[PBE] ordered Sc0.75In0.25N in I4/mmm, neutral nitrogen self-interstitial (N_{i}), 32-atom host supercell, chemical potentials taken from the elemental phases: formation energy = 3.58 eV
[PBE] Li2AuCd in Fm-3m, neutral antisite cadmium on the gold sublattice (Cd_{Au}), 32-atom host supercell, chemical potentials taken from the elemental phases (remark: doubtful: it includes the strain energy of another functional's geometry): formation energy = 0.94 eV
[SevenNet-l3i5 (machine-learned potential)] ordered Hf0.25Zr0.5Ti0.25O2 in I-4, neutral antisite hafnium on the zirconium sublattice (Hf_{Zr}) (8-fold site), 24-atom host supercell, chemical potentials taken from the elemental phases: formation energy = -0.54 eV
[PBEsol] ordered Cd0.5Hg0.5Te in P3m1, neutral antisite tellurium on the cadmium sublattice (Te_{Cd}), 36-atom host supercell, chemical potentials taken from the elemental phases: formation energy = 2.10 eV